{"formula": "product complex of the gas-phase reaction Si(CH3)2(N(CH3)2)2 + Si(CH3)(OSiH3)3 → Si(CH3)3(N(CH3)2) + Si(OSiH3)3(N(CH3)2)", "case": "singlet; second reactant: a molecular model of a methyl; surface modeled: a low-k organosilicate", "xc": "ωB97X-D3(BJ)", "relative entropy at 298 K and 1 bar (vs. separated reactants) [J/(mol K)]": -198.9, "sum of Hirshfeld atomic charges Σq over the fragment from reactant 1 [e]": 0.10}